Computed values

Task: estimate the r²SCAN+U+rVV10 result for W2MoO7 (space group P21/c, No. 14).
Answer: ΔHf -2.12 eV atom⁻¹

Q: What does r²SCAN+rVV10 give for SmAlSF4 (space group P63/mmc, No. 194)?
A: The ΔHf is -3.49 eV atom⁻¹.

Q: What does r2SCAN meta-GGA give for Fe3Se2S (space group Pmmn)?
A: The ΔHf is -0.46 eV atom⁻¹.

Q: What does r2SCAN meta-GGA give for HfFe3Co8Ga4 (space group R-3m, No. 166)?
A: The ΔHf is -0.27 eV atom⁻¹.